Simulation summary

## amorphous SiO₂ with a surface OH density of 4.1 nm⁻², band of the Si-O stretch of OH bonded to Si (mixed with the motion of the slab's own bonds; the higher in wavenumber of 2 such; one mode per cell) at the reacting site before the step O-H* + Si2Cl6 → O-Si(SiCl3)Cl2* + HCl (SiCl3 = trichlorosilyl), lateral cell size 1.5 nm²
PBEsol results
remark: one small patch, and a learned potential made the glass
average length of the bonds undergoing the stretching vibration: 1.629 Å

## Si (001) (2×1 phase, Cl-capped elsewhere), band of the antisymmetric As-Cl stretch of Cl bonded to As (one mode per cell) at the reacting site after the step AsCl3(g) → AsCl2* + Cl* (at the two atoms of one dimer (bare Si and bare Si)), lateral cell size 2.4 nm²
r²SCAN+rVV10 results
remark: the product may have lower forms
average length of the bonds undergoing the stretching vibration: 2.184 Å
Cartesian interatomic force constant along the bond: 12.3 eV/Å²